First-principles data

rhombohedral ZnNi₃O₄ in R3̄m, rhombohedral
functional: mBJ
magnetic moment per atom: 0.00 Bohr magnetons per atom

cubic Ru₃RhAl₄ in Im3̄m, cubic
functional: rVV10
remark: doubtful
density of states within about 0.4 eV of the Fermi energy: 0.671 states/eV per atom

CdIn2SnO6 in P-6m2
functional: optB88-vdW
density of states within about 0.2 eV of the Fermi energy: 0.096 states/eV per atom

orthorhombic Ti₄CN₃ in Cmmm, orthorhombic, +1.6% equibiaxial strain in (010)
functional: DFT (PBEsol)
length of lattice vector a: 6.080 Å
unit cell dimension b: 8.405 Å
length of lattice vector c: 3.034 Å
ρ: 5.258 g/cm³
mean nearest-neighbour distance: 2.099 Å
shortest C–neighbor distance in the first coordination shell: 2.092 Å

hexagonal Ca₇La in P6̄m2, hexagonal, -3% equibiaxial strain in (0001)
functional: TPSS
density of states within about 0.2 eV of the Fermi energy: 1.447 states/eV per atom

W2Mo3N5 in P-6m2
functional: PET-MAD-S 1.6 (machine-learned potential)
VRH shear modulus G: 109.5 GPa
E_VRH: 292.6 GPa
C11: 468.7 GPa
C12: 188.5 GPa
C13: 202.1 GPa
C33: 567.7 GPa

orthorhombic NbW in Cmmm, orthorhombic
functional: DFT-LDA
compression modulus: 270 GPa

Ag in Fm-3m
functional: r2SCAN+rVV10
C44: 51.86 GPa
expt.: C44 = 46.12 GPa (single crystal, 293 K, adiabatic)